- beta-lithium gallium oxide, (010) slab, outermost layer LiGaO2, subsurface LiGaO2, from the bulk band edges: HSE ionization potential 7.9 eV
- alpha-zinc molybdate, (01-1) slab, outermost layer O, subsurface 2 O, from the bulk band edges: r²SCAN ionization potential 7.5 eV
- witherite (barium carbonate), (001) slab, outermost layer Ba, subsurface O, from the bulk band edges: HSE ionization potential 5.5 eV
- calcium metaborate(I), (001) slab, outermost layer O, subsurface B, from the bulk band edges: r²SCAN ionization potential 6.5 eV
- cobalt(II) hydroxide (space group C2/m), (001) slab, outermost layer H, subsurface O, from the bulk band edges: r2SCAN+U+rVV10 ionization potential 3.3 eV
- Ba3Er2O5Cl2 (space group I4/mmm), (001) surface, ending in Cl over Ba, from the bulk band edges: r²SCAN (remark: 4f levels left out) ionization potential 5.8 eV
- PtGeSe (space group Pca2_1), (021) slab, outermost layer Se, subsurface Pt, half a plane of Ge, Se, Pt, 2 Ge and Se, from the bulk band edges: r²SCAN ionization potential 5.4 eV
- VAgTeO5 (space group P2_1/c), (010) slab, outermost layer Ag (out of AgO), subsurface O (out of AgO), O, V, O, Te, O and O, from the bulk band edges: r²SCAN ionization potential 6.4 eV
- MgZn3S4 (space group Pm), (001) surface, ending in ZnS over ZnS and ZnS, from the bulk band edges: HSE ionization potential 7.0 eV
- Ba5Sb3F (space group I4/mcm), (001) slab, outermost layer half a plane of SbF, subsurface 2 Ba, from the bulk band edges: r2SCAN+rVV10 ionization potential 3.7 eV
- B2AsP (space group P-4m2), (110) surface, ending in half a plane of B over AsP, from the bulk band edges: HSE ionization potential 5.0 eV
- CuBiO2 (space group P2_1/m), (010) slab, outermost layer CuBiO2, subsurface CuBiO2, from the bulk band edges: HSE ionization potential 5.2 eV
- GaSr6N5 (space group P6_3/mcm), (10-12) slab, outermost layer Sr, subsurface N, from the bulk band edges: HSE ionization potential 2.6 eV
- In4CdAs4Se (space group R3m), (01-120) slab, outermost layer In4CdAs4Se, subsurface In4CdAs4Se, from the bulk band edges: r2SCAN+rVV10 ionization potential 5.1 eV
- Ti2CaSrO6 (space group Pmc2_1), (100) slab, outermost layer CaO, subsurface O, from the bulk band edges: HSE ionization potential 5.1 eV
- švenekite (calcium dihydrogen arsenate), (010) slab, outermost layer half a plane of H, subsurface H and O, from the bulk band edges: HSE ionization potential 8.9 eV